regular Ge–Ge bond near the Ge(001)/GeO2 interface (1.1 Å into the Ge from interface 1, total charge 0, reaction: among the atoms of Ge-Ge + NH3, a step that breaks Ge-Ge, Ge-Ge, Ge-N and N-H and forms Ge-H, Ge-N and Ge-H) was studied in RPBE (remark: one path at one site in one model; a more direct path may be much lower; not checked against measurements), where its ETS − E(site⁰) − E(NH3, gas) equals 3.53 eV. regular Zn-O bond near the a-SiO2/a-InGaZnO4 interface (0.6 Å into the amorphous SiO2 from interface 1, total charge 0, reaction: among the atoms of Zn-O + NH3, a step that breaks In-O, In-O, Zn-O, Zn-O, Zn-O, Si-N and N-H and forms In-O, Zn-N, Zn-O, Zn-N and O-H) was studied in RPBE (remark: one path at one site in one model; a more direct path may be much lower; may include a change elsewhere in the stack; not checked against measurements), where its ETS − E(site⁰) − E(NH3, gas) equals 4.45 eV.